Computed values

Ti₃V₅Co₈Cu₃Si₈ in Pmm2, (120) surface, non-spin-polarized by r2SCAN (remark: may be polar) -> surface energy per unit area 2.64 J m-2
SrCu₉Si₄ in I4/mcm, (100) surface by r2SCAN -> surface energy per unit area 1.52 J m-2
AcCoAl in C2/m, (001) surface, no spin by r2SCAN -> surface energy per unit area 0.76 J m-2
Pt₆Al₃Ge₂Si in P2₁, (30-2) surface by PBEsol -> surface energy per unit area 1.44 J m-2
SrNb₂Se₄ in Pbcm, (010) surface by r2SCAN -> surface energy per unit area 0.75 J m-2
Th₃Pd₃Sb₄ in I-43d, (110) surface by r2SCAN -> surface energy per unit area 1.28 J m-2
NaCa₁₁Mg₃₂Rh₁₆ in P4mm, (110) surface by r2SCAN -> surface energy per unit area 0.94 J m-2
Na₂Zr₆Ta₃C₆O₆ in C2/m, (001) surface by r2SCAN -> surface energy per unit area 0.58 J m-2
orthorhombic ZnGeN₂ in Pna2₁, (210) surface by r2SCAN -> surface energy per unit area 1.93 J m-2
Ca₈Hf₃GeO₁₆ in P2₁/m, (100) surface by r2SCAN -> surface energy per unit area 1.17 J m-2
Sc3ZnC in Pm-3m, (210) surface by r2SCAN -> surface energy per unit area 1.61 J m-2
Y2Ge5 in Immm, (114) surface by r2SCAN -> surface energy per unit area 0.85 J m-2
WB3 in P-3m1, (10-10) surface by r2SCAN -> surface energy per unit area 3.17 J m-2
BeGa2SiN4 in I-4, (112) surface by PBEsol (remark: may be polar) -> surface energy per unit area 2.56 J m-2
PdCr₂O₆ in P2/m, (10-1) surface by r2SCAN -> surface energy per unit area 1.33 J m-2
CaCu5-type YCu₅, (30-31) surface by r2SCAN -> surface energy per unit area 1.57 J m-2
NaBi₃O₈ in C2/m, (401) surface by r²SCAN+rVV10 (remark: may be polar) -> surface energy per unit area 0.84 J m-2
ZrGe₇O₁₆ in P2, (110) surface by r2SCAN -> surface energy per unit area 0.84 J m-2
ordered Sn₀.₅Ge₀.₅Se in R3m, (11-20) surface by r²SCAN+rVV10 (remark: perhaps lowered by a distortion) -> surface energy per unit area 0.39 J m-2
ScTiFe₄ in F-43m, (110) surface by r2SCAN -> surface energy per unit area 2.43 J m-2
TiNb₂S₆ in P6₃/mcm, (0001) surface by vdW-DF3-opt2 -> surface energy per unit area 0.23 J m-2
CsPt₂Si₂ in I4/mmm, (001) surface, same facet, different termination by r2SCAN -> surface energy per unit area 0.56 J m-2
MgAl₂SiN₄ in Pmn2₁, (110) surface by r2SCAN -> surface energy per unit area 2.14 J m-2
MnFe₆Al in Cmmm, (010) surface by r2SCAN -> surface energy per unit area 2.48 J m-2